Computed values

When a nitrogen vacancy (V_N) in Ga3AlN4 (space group P-43m, No. 215) is calculated with hybrid DFT (HSE06), the (3+/2+) level relative to the valence band maximum is 0.48 eV, the (3+/2+) level's depth below the conduction band minimum is 3.15 eV, the (2+/1+) level relative to the valence band maximum is 0.54 eV, the (2+/1+) level's depth below the conduction band minimum is 3.09 eV, the (1+/0) level relative to the valence band maximum is 3.32 eV and the donor ionization energy (1+/0) is 0.31 eV.
When Nd on Ag's site in CsAg5Te3 (space group P42/mnm) (site 4g at 0.18 0.82 0) is calculated with DD-RSH-CAM (remark: further charges may be stable; 4f levels left out), the (2+/1+) level relative to the valence band maximum is 0.63 eV, the (2+/1+) level's depth below the conduction band minimum is 0.05 eV, the (1+/0) level relative to the valence band maximum is 0.67 eV and the donor ionization energy (1+/0) is 0.01 eV.
We ran hybrid DFT (HSE06) on an oxygen substitutional on arsenic (O_As) in CdGa4As4S (space group R3m, No. 160) (3a (0, 0, 0.05)) (remark: further charges may be stable) and found that its (1+/1-) level relative to the valence band maximum is 0.93 eV and its (1+/1-) level's depth below the conduction band minimum is 0.31 eV.
We ran hybrid DFT (HSE06) on an yttrium vacancy (V_Y) in X1 phase YSO (Wyckoff position 4e at (0.03, 0.13, 0.23)) and found that its (2-/3-) level relative to the valence band maximum is 1.78 eV and its (2-/3-) level's depth below the conduction band minimum is 4.74 eV.
When a nitrogen substitutional on oxygen (N_O) in ZnGaAlO4 (space group Imma, No. 74) (Wyckoff position 8i (0.23, 0.25, 0.02)) is calculated with hybrid DFT (HSE06) (remark: further charges may be stable), the (3+/2+) level relative to the valence band maximum is 0.48 eV, the (3+/2+) level's depth below the conduction band minimum is 4.62 eV, the (2+/0) level relative to the valence band maximum is 1.15 eV, the (2+/0) level's depth below the conduction band minimum is 3.95 eV, the acceptor ionization energy (0/1-) is 1.99 eV and the (0/1-) level's depth below the conduction band minimum is 3.11 eV.
We ran hybrid DFT (HSE06) on a boron vacancy (V_B) in dolomite-type MgSn(BO3)2 and found that its (2+/1+) level relative to the valence band maximum is 1.03 eV, its (2+/1+) level's depth below the conduction band minimum is 4.81 eV, its (1+/0) level relative to the valence band maximum is 2.97 eV, its donor ionization energy (1+/0) is 2.88 eV, its acceptor ionization energy (0/1-) is 3.14 eV and its (0/1-) level's depth below the conduction band minimum is 2.70 eV.
We ran hybrid DFT (HSE06) on a barium vacancy (V_Ba) in barium zincate (space group P3121, No. 152) and found that its (1-/2-) level relative to the valence band maximum is 0.64 eV and its (1-/2-) level's depth below the conduction band minimum is 3.30 eV.
When antisite nitrogen on the indium sublattice (N_In) in InAl3N4 (space group Cm, No. 8) is calculated with r2SCAN with HSE06 band edges, the (1+/0) level relative to the valence band maximum is 1.65 eV, the donor ionization energy (1+/0) is 1.85 eV, the acceptor ionization energy (0/1-) is 2.27 eV and the (0/1-) level's depth below the conduction band minimum is 1.24 eV.